Simulation summary

[PBEsol+U+V (U and V by linear response)] Ba3Nb4O12 (space group P4/mmm, No. 123), element: Nb: PBEsol+U+V band gap = 0.00 eV
[PBEsol+U+V (U and V by linear response)] cobalt hexafluorosilicate (space group R-3, No. 148): PBEsol+U+V band gap = 6.68 eV
[PBEsol+U+V (U and V by linear response)] CuNi4O5 (space group C2/m, No. 12), element: Ni: PBEsol+U+V band gap = 2.15 eV
[PBEsol+U+V (U and V by linear response)] potassium hexafluorocobaltate(III) (space group Fm-3m, No. 225), element: Co: PBEsol+U+V band gap = 5.75 eV